Computed values

hybrid DFT (HSE06) gives Th2K3Rb5Se8 [P1, No. 1] an energy of mixing from K4ThSe4 and Rb4ThSe4 in the C2/m structure of 1.940 meV/atom.